First-principles data

Q: What does PBEsol give for GdPS [Pnma]?
A: The maximum spin magnetic moment on a single atom is 6.942 μ_B.

Task: estimate the r²SCAN+D3(BJ)-ATM result for Fr2RbLuF6 [Fm-3m].
Answer: volume per atom 22.1 Å3/atom

Task: estimate the PBEsol result for In_Al (site 1 of 3) in Ni4AuAl3 [P4/mmm] (site fraction 1/12).
Answer: density of states within about 0.4 eV of the Fermi energy 0.487 states/eV per atom

Task: estimate the r²SCAN result for neutral V_F in NaBiF6 [R-3] (32-atom supercell, referenced to the pure elements).
Answer: E_form 2.67 eV

Task: estimate the r²SCAN result for BaCuBSe3(001) surface [C2/m] (t_film = 14.1 Å).
Answer: calculated Eg 1.08 eV

Task: estimate the PBEsol result for YNiAl4Ge2(11-20) surface [R-3m] (t_film = 6.1 Å).
Answer: density of states within about 0.2 eV of the Fermi energy 0.431 states/eV per atom

Task: estimate the MS-PBEl result for La3RhPt2Sn3 [P-62m].
Answer: density of states within about 0.2 eV of the Fermi energy 0.357 states/eV per atom

Task: estimate the PBEsol result for Fr3OI(10-10) surface [P63/mmc] (t_film = 14.1 Å).
Answer: EA 1.93 eV

Task: estimate the PBEsol result for SrHOI [P63mc].
Answer: second-order elastic constant C13 16.29 GPa, second-order elastic constant C33 63.63 GPa, second-order elastic constant C44 7.96 GPa, Poisson's ratio νH in the Hill approximation 0.324, polycrystalline P-wave velocity 3.436 km s⁻¹ and polycrystalline transverse sound velocity 1.754 km s⁻¹

Task: estimate the r²SCAN+D4 result for NaBeP(101) surface [P4/nmm] (t_film = 13.0 Å).
Answer: calculated Eg 0.98 eV

Task: estimate the BLYP result for Sc3Au2Al4 [C2/m] (remark: doubtful: it includes the strain energy of another functional's geometry).
Answer: formation energy from the elements -0.67 eV per atom

Q: What does HSE06 give for neutral V_Ge (site 3 of 3) in SrNiGe2 [P2/m] (32-atom supercell, referenced to the pure elements) (remark: doubtful: it includes the strain energy of another functional's geometry)?
A: The E_form is 1.76 eV.

Task: estimate the HSE06 result for the (100) surface of BiF3 [Pnma] (6.5 Å film).
Answer: calculated Eg 6.26 eV

Task: estimate the HSE06 result for a neutral N vacancy (site 4 of 5) in In5GaN5Sb [P3m1] (36-atom cell).
Answer: density of states within about 0.4 eV of the Fermi energy 0.114 states/eV per atom

Q: What does r²SCAN give for the (110) surface of SnGe2 [Imma] (11.9 Å film, hydrogen-capped)?
A: The E_surf with the bulk solid and H2 molecules as reference states is 0.360 J/m2.

Q: What does r²SCAN give for Cd5Zn3S6Te2 [R3m]?
A: The lattice parameter a is 4.125 Å and the c is 82.38 Å.